DFT results

Crystal  Symmetry  Functional  ħω_max [meV]
orthorhombic Nb2LiO5  Cmcm, No. 63  r2SCAN  98
tetragonal La5AsTe4  I4/mmm, No. 139  PBEsol+SOC  22